Computed values

Calculations on the reaction OH* + BuSH → SBu* + H2O (BuSH = butanethiol) on hydroxylated wz-ZnO(0001) slab with a bridging OH surface density of 5.6 nm⁻² (lateral cell area 1.08 nm², under 10 Pa of gas) with transition-state theory on ωB97M-V//r²SCAN+rVV10 (remark: r2SCAN+rVV10 missed its lab check on sticking probabilities; an upper limit; no saddle was found; the polar slab has an unscreened field; with estimated vibrations) yield a base-10 logarithm of the reactive sticking coefficient, 250 °C of 0.0.
Calculations on the gas-phase silylation Mo(CH2CHCH2)Cp(CO)2 + Si2H6 → Mo(SiH3)Cp(CO)2 + SiH3CH2CHCH2 with transition-state theory with Eckart tunneling on ωB97M-V//ωB97X-D3(BJ) (remark: not checked against measurements) yield a log10 of the reaction efficiency k/k_coll at 100 °C in the high-pressure limit of -32.3, a log10 of the reaction efficiency k/k_coll at 200 °C in the high-pressure limit of -26.8, a log10 of the reaction efficiency k/k_coll at 300 °C in the high-pressure limit of -23.2 and a log10 of the reaction efficiency k/k_coll at 400 °C in the high-pressure limit of -20.6.
With transition-state theory with Eckart tunneling on ωB97M-V//ωB97X-D3(BJ), we obtain for the metathesis reaction BCl3 + BH3 → BHCl2 + BH2Cl in the gas phase (remark: not checked against measurements; overstated, as the saddle lies below the reactants) a log10 of the reaction efficiency k/k_coll at 100 °C in the high-pressure limit of -3.1, a log10 of the reaction efficiency k/k_coll at 200 °C in the high-pressure limit of -3.2, a log10 of the reaction efficiency k/k_coll at 300 °C in the high-pressure limit of -3.3 and a log10 of the reaction efficiency k/k_coll at 400 °C in the high-pressure limit of -3.4.
Calculations on the gas-phase reaction HfCpCl3 + Si(OOH)(OSiH3)3 → Hf(OOSi(OSiH3)3)Cl3 + CpH (second reactant: a molecular model of a hydroperoxide; surface modeled: silica) with transition-state theory with Eckart tunneling on ωB97M-V//ωB97X-D3(BJ) (remark: not checked against measurements; another of the model's groups binds in the highest saddle, which may lie too low; part of the path wasn't followed, so the barrier may be higher) yield a log10 of the reaction efficiency k/k_coll at 100 °C in the high-pressure limit of -14.9, a log10 of the reaction efficiency k/k_coll at 200 °C in the high-pressure limit of -13.6, a log10 of the reaction efficiency k/k_coll at 300 °C in the high-pressure limit of -12.7 and a log10 of the reaction efficiency k/k_coll at 400 °C in the high-pressure limit of -12.1.
Calculations on the gas-phase ligand exchange Pt(MeCp)(CH3)3 + Al(CH3)2Cl → Pt(MeCp)(CH3)2Cl + Al(CH3)3 with transition-state theory with Eckart tunneling on ωB97M-V//ωB97X-D3(BJ) (remark: not checked against measurements) yield a log10 of the reaction efficiency k/k_coll at 100 °C in the high-pressure limit of -18.8, a log10 of the reaction efficiency k/k_coll at 200 °C in the high-pressure limit of -16.3, a log10 of the reaction efficiency k/k_coll at 300 °C in the high-pressure limit of -14.5 and a log10 of the reaction efficiency k/k_coll at 400 °C in the high-pressure limit of -13.3.
With transition-state theory on rev-vdW-DF2//r²SCAN+rVV10, we obtain for the reaction PhPO3H2 → C6H6O3P* + H* (by O-H scission, with the H going to the surface's N; PhPO3H2 = phenylphosphonic acid) on bare (100) face of TiN (lateral cell area 1.16 nm², under 10 Pa of gas) (remark: this method missed its lab check on sticking probabilities; an upper limit; no saddle was found) a base-10 logarithm of the reactive sticking coefficient, 250 °C of 0.0.
Calculations on the reaction Mo(PhEt)2 → Mo(PhEt)* + PhEt (Mo(PhEt)2 = bis(ethylbenzene)molybdenum) on AlN(0001) surface terminated by NH2 on three quarters of the top Al and by NH3 on the remaining quarter (lateral cell area 1.00 nm², under 10 Pa of gas) with transition-state theory on rev-vdW-DF2//r²SCAN+rVV10 (remark: this method missed its lab check on sticking probabilities; a lower path may exist; a structure isn't fully relaxed; from a constrained structure, not a true saddle; the polar slab has an unscreened field; with estimated vibrations) yield a base-10 logarithm of the reactive sticking coefficient, 250 °C of -14.5.
Calculations on the reaction [C6H6N]* + Ti(NMe2)4 → NMe2* + [C6H6N]Ti(NMe2)3 (Ti(NMe2)4 = tetrakis(dimethylamido)titanium) at a full inhibitor layer of aniline (bound by aniline + OH* → C6H6N* + H2O; 2.7 per nm²), less one molecule per cell, on amorphous TiO2 with 4.1 OH per nm² (1.46 nm² cell, gas at 10 Pa) with transition-state theory on rev-vdW-DF2//r²SCAN+rVV10 (remark: not checked against measurements; no saddle was found; one patch of a glass that a learned potential made; the products lie above the transition state; with estimated vibrations) yield a base-10 logarithm of the reactive sticking coefficient, 250 °C of -1.3.
Calculations on the metathesis reaction NbF5 + SiH2I2 → NbF4I + SiH2FI in the gas phase with transition-state theory with Eckart tunneling on ωB97M-V//ωB97X-D3(BJ) (remark: not checked against measurements) yield a log10 of the reaction efficiency k/k_coll at 100 °C in the high-pressure limit of -12.1, a log10 of the reaction efficiency k/k_coll at 200 °C in the high-pressure limit of -10.7, a log10 of the reaction efficiency k/k_coll at 300 °C in the high-pressure limit of -9.8 and a log10 of the reaction efficiency k/k_coll at 400 °C in the high-pressure limit of -9.1.
With transition-state theory on optB88-vdW//r²SCAN+rVV10, we obtain for the reaction MoO2Cl2 → MoO2Cl* + Cl* at a full inhibitor layer of bis(dimethylamino)dimethylsilane (bound by SiMe2(NMe2)2 → SiC4H12N* + C2H6N*; 1.3 per nm²), less one molecule per cell, on bare W(110) (1.48 nm² cell, gas at 10 Pa) (remark: not checked against measurements; an upper limit; with estimated vibrations) a base-10 logarithm of the reactive sticking coefficient, 400 °C of 0.0.
Calculations on the reaction OH* + OctPO3H2 → C8H18O3P* + H2O (OctPO3H2 = octylphosphonic acid) on amorphous Al2O3 with 7.2 OH per nm² (2.22 nm² cell, gas at 10 Pa) with transition-state theory on r²SCAN+rVV10 (remark: this method missed its lab check on sticking probabilities; no saddle was found; one patch of a glass that a learned potential made; the path is probably at a poor site; the slab has a lower form; with estimated vibrations) yield a base-10 logarithm of the reactive sticking coefficient, 250 °C of 0.0.
With transition-state theory on optB88-vdW//r²SCAN+rVV10, we obtain for the reaction [C5H7O2]* + Hf(OtBu)4 → OtBu* + [C5H7O2]Hf(OtBu)3 (Hf(OtBu)4 = tetrakis(tert-butoxo)hafnium) at a full inhibitor layer of acetylacetone (enol) (bound by Hacac + NH2* → C5H7O2* + NH3; 3.4 per nm²) on amorphous Si3N4 with 4.3 NH2 and 4.3 NH per nm² (1.16 nm² cell, gas at 10 Pa) (remark: not checked against measurements; from a constrained structure, not a true saddle; its edge-sharing tetrahedra may be unusually reactive; one patch of a glass that a learned potential made; the slab has a lower form; with estimated vibrations) a base-10 logarithm of the reactive sticking coefficient, 250 °C of -67.5.
With transition-state theory on rev-vdW-DF2//r²SCAN+rVV10, we obtain for the reaction O-H* + Ru(EtCp)2 → O-Ru(EtCp)* + EtCpH (Ru(EtCp)2 = bis(ethylcyclopentadienyl)ruthenium) at a full inhibitor layer of bis(dimethylamino)dimethylsilane (bound by SiMe2(NMe2)2 + H* → SiC4H12N* + C2H7N; 3.1 per nm²), less one molecule per cell, on amorphous Ta2O5 with 4.7×10¹⁴ OH/cm² (lateral cell area 1.27 nm², under 10 Pa of gas) (remark: not checked against measurements; no saddle was found; one patch of a glass that a learned potential made; the products lie above the transition state; the slab has a lower form; with estimated vibrations) a base-10 logarithm of the reactive sticking coefficient, 250 °C of -20.3.
With transition-state theory with Eckart tunneling on ωB97M-V//ωB97X-D3(BJ), we obtain for the addition channel of the gas-phase WOCl4 + HI reaction leading to W(OH)Cl4I (remark: not checked against measurements; may be far slower at low pressure) a log10 of the reaction efficiency k/k_coll at 100 °C in the high-pressure limit of -18.8, a log10 of the reaction efficiency k/k_coll at 200 °C in the high-pressure limit of -15.7, a log10 of the reaction efficiency k/k_coll at 300 °C in the high-pressure limit of -13.7 and a log10 of the reaction efficiency k/k_coll at 400 °C in the high-pressure limit of -12.2.
With transition-state theory on HSE06-D3(BJ)//r²SCAN+rVV10, we obtain for the reaction O-H* + Ru(EtCp)2 → O-Ru(EtCp)* + EtCpH (Ru(EtCp)2 = bis(ethylcyclopentadienyl)ruthenium) at a full inhibitor layer of (dimethylamino)trimethylsilane (bound by SiMe3(NMe2) + H* → SiC3H9* + C2H7N; 2.7 per nm²), less one molecule per cell, on amorphous WO3 slab with a surface OH density of 4.1 per nm², modeling the native oxide on tungsten (lateral cell area 1.46 nm², under 10 Pa of gas) (remark: not checked against measurements; no saddle was found; one patch of a glass that a learned potential made; the products lie above the transition state; with estimated vibrations) a base-10 logarithm of the reactive sticking coefficient, 250 °C of -27.6.
Calculations on the gas-phase protolysis SiCl4 + H2O2 → SiCl3OOH + HCl with transition-state theory with Eckart tunneling on ωB97M-V//ωB97X-D3(BJ) (remark: this method missed its lab check on rates) yield a log10 of the reaction efficiency k/k_coll at 100 °C in the high-pressure limit of -18.6, a log10 of the reaction efficiency k/k_coll at 200 °C in the high-pressure limit of -15.7, a log10 of the reaction efficiency k/k_coll at 300 °C in the high-pressure limit of -13.7 and a log10 of the reaction efficiency k/k_coll at 400 °C in the high-pressure limit of -12.3.
Calculations on the bimolecular oxidative-addition reaction between Co(CO)3(g) and H2(g) producing CoH2(CO)3(g) with transition-state theory with Eckart tunneling on ωB97M-V//ωB97X-D3(BJ) (remark: this method missed its lab check on rates; a lower saddle may exist; may be far slower at low pressure) yield a log10 of the reaction efficiency k/k_coll at 100 °C in the high-pressure limit of -7.5, a log10 of the reaction efficiency k/k_coll at 200 °C in the high-pressure limit of -6.6, a log10 of the reaction efficiency k/k_coll at 300 °C in the high-pressure limit of -5.9 and a log10 of the reaction efficiency k/k_coll at 400 °C in the high-pressure limit of -5.5.
With transition-state theory with Eckart tunneling on ωB97M-V//ωB97X-D3(BJ), we obtain for the gas-phase reaction Al(CH3CH(CH3)O)(CH3)2 + Si(OH)2(OSiH3)2 → Al(OSi(OH)(OSiH3)2)(CH3CH(CH3)O)(CH3) + CH4 (second reactant: a molecular model of a geminal silanol; surface modeled: silica) (remark: not checked against measurements; overstated, as the saddle lies below the reactants) a log10 of the reaction efficiency k/k_coll at 100 °C in the high-pressure limit of -3.5, a log10 of the reaction efficiency k/k_coll at 200 °C in the high-pressure limit of -4.7, a log10 of the reaction efficiency k/k_coll at 300 °C in the high-pressure limit of -5.4 and a log10 of the reaction efficiency k/k_coll at 400 °C in the high-pressure limit of -5.9.
With transition-state theory with Eckart tunneling on ωB97M-V//ωB97X-D3(BJ), we obtain for the protonolysis reaction TiF4 + (CH3)3CNH2 → Ti((CH3)3CNH)F3 + HF in the gas phase (remark: this method missed its lab check on rates) a log10 of the reaction efficiency k/k_coll at 100 °C in the high-pressure limit of -14.1, a log10 of the reaction efficiency k/k_coll at 200 °C in the high-pressure limit of -12.2, a log10 of the reaction efficiency k/k_coll at 300 °C in the high-pressure limit of -11.0 and a log10 of the reaction efficiency k/k_coll at 400 °C in the high-pressure limit of -10.1.
With transition-state theory with Eckart tunneling on ωB97M-V//ωB97X-D3(BJ), we obtain for the ligand-exchange reaction CpNi(allyl) + AlH3 → CpNiH + AlH2(CH2CHCH2) in the gas phase (remark: not checked against measurements; in ωB97M-V at 300 °C it's limited by the products' separation, so only an upper bound; part of the path wasn't followed, so the barrier may be higher; needs a change of spin, so may be far slower; overstated, as the saddle lies below the reactants) a log_10 P_r (reaction probability per collision, triplet path, HPL, 100 °C) of -6.7, a log_10 P_r (reaction probability per collision, triplet path, HPL, 200 °C) of -4.6, a log_10 P_r (reaction probability per collision, triplet path, HPL, 300 °C) of -3.3 and a log_10 P_r (reaction probability per collision, triplet path, HPL, 400 °C) of -2.3.
Calculations on the gas-phase reaction Al(CH3CH(CH3)O)(CH3)2 + Si(CH3)(OSiH3)3 → Al(CH3)3 + Si(OSiH3)3(OCH(CH3)2) (second reactant: a molecular model of a methyl; surface modeled: a low-k organosilicate) with transition-state theory with Eckart tunneling on ωB97M-V//ωB97X-D3(BJ) (remark: not checked against measurements; another of the model's groups binds in the highest saddle, which may lie too low) yield a log10 of the reaction efficiency k/k_coll at 100 °C in the high-pressure limit of -16.1, a log10 of the reaction efficiency k/k_coll at 200 °C in the high-pressure limit of -14.6, a log10 of the reaction efficiency k/k_coll at 300 °C in the high-pressure limit of -13.5 and a log10 of the reaction efficiency k/k_coll at 400 °C in the high-pressure limit of -12.7.
With transition-state theory with Eckart tunneling on ωB97M-V//ωB97X-D3(BJ), we obtain for the gas-phase ligand exchange Ga(C2H5)3 + Si2H6 → GaH(C2H5)2 + CH3CH2SiH2SiH3 (remark: not checked against measurements) a log10 of the reaction efficiency k/k_coll at 100 °C in the high-pressure limit of -21.0, a log10 of the reaction efficiency k/k_coll at 200 °C in the high-pressure limit of -17.8, a log10 of the reaction efficiency k/k_coll at 300 °C in the high-pressure limit of -15.7 and a log10 of the reaction efficiency k/k_coll at 400 °C in the high-pressure limit of -14.2.
With transition-state theory with Eckart tunneling on ωB97M-V//ωB97X-D3(BJ), we obtain for the reaction WCl5(g) + Si2H6(g) → W(SiH3)Cl4(g) + SiH3Cl(g) (remark: not checked against measurements; strong spin-orbit coupling is left out) a log10 of the reaction efficiency k/k_coll at 100 °C in the high-pressure limit of -21.8, a log10 of the reaction efficiency k/k_coll at 200 °C in the high-pressure limit of -18.3, a log10 of the reaction efficiency k/k_coll at 300 °C in the high-pressure limit of -16.0 and a log10 of the reaction efficiency k/k_coll at 400 °C in the high-pressure limit of -14.4.
Calculations on the metathesis reaction AlF3 + Si2H6 → AlHF2 + SiH3SiH2F in the gas phase with transition-state theory with Eckart tunneling on ωB97M-V//ωB97X-D3(BJ) (remark: not checked against measurements) yield a log10 of the reaction efficiency k/k_coll at 100 °C in the high-pressure limit of -8.9, a log10 of the reaction efficiency k/k_coll at 200 °C in the high-pressure limit of -8.0, a log10 of the reaction efficiency k/k_coll at 300 °C in the high-pressure limit of -7.4 and a log10 of the reaction efficiency k/k_coll at 400 °C in the high-pressure limit of -6.9.
Calculations on the gas-phase reaction CoCp(CO) + SiH3NHSiH3 → CoH(N(SiH3)2)Cp(CO) (second reactant: a molecular model of an imide bridge; surface modeled: silicon nitride) with transition-state theory with Eckart tunneling on ωB97M-V//ωB97X-D3(BJ) (remark: not checked against measurements; needs a change of spin, so may be far slower) yield a base-10 logarithm of the high-pressure-limit probability of reaction per collision on the singlet potential energy surface at 100 °C of -18.9, a base-10 logarithm of the high-pressure-limit probability of reaction per collision on the singlet potential energy surface at 200 °C of -16.5, a base-10 logarithm of the high-pressure-limit probability of reaction per collision on the singlet potential energy surface at 300 °C of -14.9 and a base-10 logarithm of the high-pressure-limit probability of reaction per collision on the singlet potential energy surface at 400 °C of -13.8.
With transition-state theory with Eckart tunneling on ωB97M-V//ωB97X-D3(BJ), we obtain for the reaction Zn(C2H5)2(g) + Si2H6(g) → Zn(C2H5)(SiH3)(g) + SiH3CH2CH3(g) (remark: not checked against measurements) a log10 of the reaction efficiency k/k_coll at 100 °C in the high-pressure limit of -24.9, a log10 of the reaction efficiency k/k_coll at 200 °C in the high-pressure limit of -20.9, a log10 of the reaction efficiency k/k_coll at 300 °C in the high-pressure limit of -18.2 and a log10 of the reaction efficiency k/k_coll at 400 °C in the high-pressure limit of -16.3.
Calculations on the gas-phase reaction HfCl4 + cyclo[OSiH2OSiH2OSiH2] → Hf(OSiH2OSiH2OSiH2Cl)Cl3 (second reactant: a molecular model of a siloxane ring of three Si; surface modeled: silica) with transition-state theory with Eckart tunneling on ωB97M-V//ωB97X-D3(BJ) (remark: not checked against measurements) yield a log10 of the reaction efficiency k/k_coll at 100 °C in the high-pressure limit of -10.8, a log10 of the reaction efficiency k/k_coll at 200 °C in the high-pressure limit of -9.6, a log10 of the reaction efficiency k/k_coll at 300 °C in the high-pressure limit of -8.7 and a log10 of the reaction efficiency k/k_coll at 400 °C in the high-pressure limit of -8.1.
With transition-state theory with Eckart tunneling on ωB97M-V//ωB97X-D3(BJ) (ωB97X-V for some structures), we obtain for the reaction MoOF4(g) + SiH4(g) → MoO(SiH3)F3(g) + HF(g) (remark: not checked against measurements) a log10 of the reaction efficiency k/k_coll at 100 °C in the high-pressure limit of -29.5, a log10 of the reaction efficiency k/k_coll at 200 °C in the high-pressure limit of -24.0, a log10 of the reaction efficiency k/k_coll at 300 °C in the high-pressure limit of -20.4 and a log10 of the reaction efficiency k/k_coll at 400 °C in the high-pressure limit of -17.8.
Calculations on the metathesis reaction WF6 + TiCl4 → WClF5 + TiCl3F in the gas phase with transition-state theory with Eckart tunneling on ωB97M-V//ωB97X-D3(BJ) (remark: not checked against measurements) yield a log10 of the reaction efficiency k/k_coll at 100 °C in the high-pressure limit of -13.9, a log10 of the reaction efficiency k/k_coll at 200 °C in the high-pressure limit of -12.1, a log10 of the reaction efficiency k/k_coll at 300 °C in the high-pressure limit of -10.9 and a log10 of the reaction efficiency k/k_coll at 400 °C in the high-pressure limit of -10.1.
With transition-state theory with Eckart tunneling on ωB97M-V//ωB97X-D3(BJ), we obtain for the gas-phase reaction HF + cyclo[NHSiH2NHSiH2] → NH2SiH2NHSiH2F (second reactant: a molecular model of a silazane ring of two Si; surface modeled: silicon nitride) (remark: not checked against measurements; a structure keeps a stray imaginary mode) a log10 of the reaction efficiency k/k_coll at 100 °C in the high-pressure limit of -8.5, a log10 of the reaction efficiency k/k_coll at 200 °C in the high-pressure limit of -7.6, a log10 of the reaction efficiency k/k_coll at 300 °C in the high-pressure limit of -6.9 and a log10 of the reaction efficiency k/k_coll at 400 °C in the high-pressure limit of -6.5.
With transition-state theory with Eckart tunneling on ωB97M-V//ωB97X-D3(BJ), we obtain for the vapor-phase ligand redistribution WF6 + Al(N(CH3)2)3 → W(N(CH3)2)F5 + Al(N(CH3)2)2F (remark: not checked against measurements; overstated, as the saddle lies below the reactants) a log10 of the reaction efficiency k/k_coll at 100 °C in the high-pressure limit of -5.6, a log10 of the reaction efficiency k/k_coll at 200 °C in the high-pressure limit of -5.6, a log10 of the reaction efficiency k/k_coll at 300 °C in the high-pressure limit of -5.5 and a log10 of the reaction efficiency k/k_coll at 400 °C in the high-pressure limit of -5.5.
With transition-state theory with Eckart tunneling on ωB97M-V//ωB97X-D3(BJ), we obtain for the gas-phase reaction Hf(MeCp)2(CH3)2 + Si(OH)(NH2)3 → Hf(OSi(NH2)3)(MeCp)(CH3)2 + MeCpH (second reactant: a molecular model of a silanol on nitride; surface modeled: silicon nitride; MeCpH: 1-methylcyclopentadiene) (remark: not checked against measurements; part of the path wasn't followed, so the barrier may be higher) a log10 of the reaction efficiency k/k_coll at 100 °C in the high-pressure limit of -15.0, a log10 of the reaction efficiency k/k_coll at 200 °C in the high-pressure limit of -13.5, a log10 of the reaction efficiency k/k_coll at 300 °C in the high-pressure limit of -12.4 and a log10 of the reaction efficiency k/k_coll at 400 °C in the high-pressure limit of -11.7.